First-principles data

Task: estimate the r2SCAN meta-GGA result for RuAgYbSi₂ (F222, no. 22).
Answer: enthalpy of mixing ΔH_mix from the I4/mmm end members YbRu₂Si₂ and YbAg₂Si₂ 123.3 meV atom⁻¹